Computed values

Sc2AuAl2 (space group P4/mbm), Mössbauer hyperfine parameters of 197Au by r2SCAN meta-GGA -> quadrupole splitting (Au) 0.75 mm/s, field gradient Vzz (Au) 7.09 ×10²¹ V/m², field gradient's asymmetry (Au) 0.00
K3AuO2 (space group P42/mnm), Mössbauer hyperfine parameters of 197Au by r2SCAN meta-GGA -> quadrupole splitting (Au) -6.31 mm/s, field gradient Vzz (Au) -59.5 ×10²¹ V/m², field gradient's asymmetry (Au) 0.03
ScPtAu2 (space group I4/mmm), Mössbauer hyperfine parameters of 197Au by r2SCAN meta-GGA -> quadrupole splitting (Au) -0.55 mm/s, field gradient Vzz (Au) -5.19 ×10²¹ V/m², field gradient's asymmetry (Au) 0.00
Y3Mg2Ir2PtZn (space group Amm2), 193Ir Mössbauer spectrum by r2SCAN meta-GGA -> quadrupole splitting (Ir) 2.87 mm/s, field gradient Vzz (Ir) 17.9 ×10²¹ V/m², field gradient's asymmetry (Ir) 0.50
Ca5AuIn4 (space group P4/mmm), 197Au Mössbauer spectrum by r2SCAN meta-GGA -> quadrupole splitting (Au) -0.39 mm/s, field gradient Vzz (Au) -3.71 ×10²¹ V/m², field gradient's asymmetry (Au) 0.00
La5Ir2In (space group I4/mcm), Mössbauer hyperfine parameters of 193Ir by r2SCAN meta-GGA -> quadrupole splitting (Ir) 1.45 mm/s, field gradient Vzz (Ir) 8.74 ×10²¹ V/m², field gradient's asymmetry (Ir) 0.67
Hf5IrZn4 (space group P4/mmm), Mössbauer hyperfine parameters of 193Ir by r2SCAN meta-GGA -> quadrupole splitting (Ir) -2.92 mm/s, field gradient Vzz (Ir) -19.0 ×10²¹ V/m², field gradient's asymmetry (Ir) 0.00
Mg2Ir2In (space group Immm), 193Ir Mössbauer spectrum by r2SCAN meta-GGA -> quadrupole splitting (Ir) -4.41 mm/s, field gradient Vzz (Ir) -28.1 ×10²¹ V/m², field gradient's asymmetry (Ir) 0.32
AgBiAuTe3 (space group P21/m), Mössbauer hyperfine parameters of 197Au by r2SCAN+rVV10 -> quadrupole splitting (Au) 3.32 mm/s, field gradient Vzz (Au) 27.4 ×10²¹ V/m², field gradient's asymmetry (Au) 0.96
CaLa2Au (space group Cmcm), Mössbauer hyperfine parameters of 197Au by r2SCAN meta-GGA -> quadrupole splitting (Au) -1.52 mm/s, field gradient Vzz (Au) -13.6 ×10²¹ V/m², field gradient's asymmetry (Au) 0.58
La2Y2Au3 (space group I213), Mössbauer hyperfine parameters of 197Au by r2SCAN meta-GGA -> quadrupole splitting (Au) 2.32 mm/s, field gradient Vzz (Au) 21.8 ×10²¹ V/m², field gradient's asymmetry (Au) 0.11
Y6Ir2Te3Se (space group C2/m), Mössbauer hyperfine parameters of 193Ir by r2SCAN+rVV10 -> quadrupole splitting (Ir) 1.84 mm/s, field gradient Vzz (Ir) 11.3 ×10²¹ V/m², field gradient's asymmetry (Ir) 0.61
Y5IrAu2 (space group Pbam), 193Ir Mössbauer spectrum by r2SCAN meta-GGA -> quadrupole splitting (Ir) 7.32 mm/s, field gradient Vzz (Ir) 45.6 ×10²¹ V/m², field gradient's asymmetry (Ir) 0.50
LaIr2Zn5 (space group Immm), Mössbauer hyperfine parameters of 193Ir by r2SCAN meta-GGA -> quadrupole splitting (Ir) 0.90 mm/s, field gradient Vzz (Ir) 5.51 ×10²¹ V/m², field gradient's asymmetry (Ir) 0.58
Th3Au2Si4 (space group C2/m), Mössbauer hyperfine parameters of 197Au by r2SCAN meta-GGA -> quadrupole splitting (Au) 0.85 mm/s, field gradient Vzz (Au) 7.43 ×10²¹ V/m², field gradient's asymmetry (Au) 0.69
Fr3AuCl2 (space group Immm), Mössbauer hyperfine parameters of 197Au by r2SCAN+rVV10 -> quadrupole splitting (Au) 0.08 mm/s, field gradient Vzz (Au) 0.74 ×10²¹ V/m², field gradient's asymmetry (Au) 0.21
NiIr2F9 (space group P321), Mössbauer hyperfine parameters of 193Ir by r2SCAN meta-GGA -> quadrupole splitting (Ir) 2.58 mm/s, field gradient Vzz (Ir) 16.7 ×10²¹ V/m², field gradient's asymmetry (Ir) 0.00
Ce2IrPdGe4 (space group Amm2), Mössbauer hyperfine parameters of 193Ir by r2SCAN meta-GGA -> quadrupole splitting (Ir) -0.79 mm/s, field gradient Vzz (Ir) -4.82 ×10²¹ V/m², field gradient's asymmetry (Ir) 0.65
NiIrGe2 (space group P21/m), Mössbauer hyperfine parameters of 193Ir by r2SCAN meta-GGA -> quadrupole splitting (Ir) 2.55 mm/s, field gradient Vzz (Ir) 16.4 ×10²¹ V/m², field gradient's asymmetry (Ir) 0.26
RbHgAuS2 (space group P2/c), 197Au Mössbauer spectrum by r2SCAN+rVV10 -> quadrupole splitting (Au) -5.96 mm/s, field gradient Vzz (Au) -55.9 ×10²¹ V/m², field gradient's asymmetry (Au) 0.19
Mg8IrAu2 (space group C2/m), Mössbauer hyperfine parameters of 197Au by r2SCAN meta-GGA -> quadrupole splitting (Au) 1.42 mm/s, field gradient Vzz (Au) 12.7 ×10²¹ V/m², field gradient's asymmetry (Au) 0.55
TiNiIrZn (space group I-4m2), Mössbauer hyperfine parameters of 193Ir by r2SCAN meta-GGA -> quadrupole splitting (Ir) 0.83 mm/s, field gradient Vzz (Ir) 5.39 ×10²¹ V/m², field gradient's asymmetry (Ir) 0.00
Ca8IrAu2 (space group Cm), Mössbauer hyperfine parameters of 193Ir by r2SCAN meta-GGA -> quadrupole splitting (Ir) 0.86 mm/s, field gradient Vzz (Ir) 4.92 ×10²¹ V/m², field gradient's asymmetry (Ir) 0.90
Y3IrGa5 (space group P-62m), Mössbauer hyperfine parameters of 193Ir by r2SCAN meta-GGA -> quadrupole splitting (Ir) -0.76 mm/s, field gradient Vzz (Ir) -4.91 ×10²¹ V/m², field gradient's asymmetry (Ir) 0.00
K2Ag2Au (space group Immm), Mössbauer hyperfine parameters of 197Au by r2SCAN meta-GGA -> quadrupole splitting (Au) -2.98 mm/s, field gradient Vzz (Au) -27.0 ×10²¹ V/m², field gradient's asymmetry (Au) 0.50
C17H14AuClN2 (space group P-1), 197Au Mössbauer spectrum by r2SCAN+rVV10 -> quadrupole splitting (Au) -6.96 mm/s, field gradient Vzz (Au) -65.6 ×10²¹ V/m², field gradient's asymmetry (Au) 0.04
Sr2AuIn5 (space group Cmcm), 197Au Mössbauer spectrum by r2SCAN meta-GGA -> quadrupole splitting (Au) 3.07 mm/s, field gradient Vzz (Au) 28.9 ×10²¹ V/m², field gradient's asymmetry (Au) 0.13
Mg6IrPd2 (space group P-3m1), Mössbauer hyperfine parameters of 193Ir by r2SCAN meta-GGA -> quadrupole splitting (Ir) 0.28 mm/s, field gradient Vzz (Ir) 1.82 ×10²¹ V/m², field gradient's asymmetry (Ir) 0.00
La8IrPd2 (space group C2/m), Mössbauer hyperfine parameters of 193Ir by r2SCAN meta-GGA -> quadrupole splitting (Ir) -2.29 mm/s, field gradient Vzz (Ir) -14.4 ×10²¹ V/m², field gradient's asymmetry (Ir) 0.44
HfIrAu (space group I4mm), Mössbauer hyperfine parameters of 193Ir by r2SCAN meta-GGA -> quadrupole splitting (Ir) -5.58 mm/s, field gradient Vzz (Ir) -36.2 ×10²¹ V/m², field gradient's asymmetry (Ir) 0.00
LaAu2Si (space group Cmcm), Mössbauer hyperfine parameters of 197Au by r2SCAN meta-GGA -> quadrupole splitting (Au) -1.40 mm/s, field gradient Vzz (Au) -12.7 ×10²¹ V/m², field gradient's asymmetry (Au) 0.51
Ni3AuP8 (space group R-3), 197Au Mössbauer spectrum by r2SCAN meta-GGA -> quadrupole splitting (Au) -0.09 mm/s, field gradient Vzz (Au) -0.89 ×10²¹ V/m², field gradient's asymmetry (Au) 0.00